DFT results

oxygen difluoride [Pnma, #62], at 4 GPa
functional: r²SCAN+D3(BJ)
remark: doubtful
orientationally averaged effective hole mass (harmonic average): 3.663 m₀

Pt3RuNi4 [Pmm2]
functional: MACE-MPA-0 (machine-learned potential)
compression modulus: 231 GPa

Ca₂Rh intermetallic [I4/mcm, #140]
functional: PBEsol
volume per atom: 25 A^3/atom

strontium vanadium oxide (Sr₂VO₃) [C2/m, #12]
functional: r2SCAN
remark: doubtful
computed electronic band gap: 0.0 eV